Computed values

RPBE gives C trapped at a vacancy in elemental iron in Im-3m (ferromagnetic, C with 5 Fe neighbors) a minimum C-Fe distance of 1.93 angstrom and a C offset from the closest perfect-lattice Fe position (a vacancy) of 1.14 angstrom.